{"compound": "added Sr atom in a-AlN", "system": "net charge +2, mean of per-cell minimum-energy sites", "method": "DFT (r2SCAN)", "remark": "this method missed its lab check; a learned potential made the glass", "shortest interatomic distance from Sr [angstrom]": 2.55}